According to DFT-r2SCAN, H at a vacancy trap site in Nb (space group Im-3m) (H next to 5 Nb) has a shortest H-Nb interatomic distance of 1.95 Å and an off-center displacement of H from the vacancy at the nearest ideal Nb site of 1.46 Å.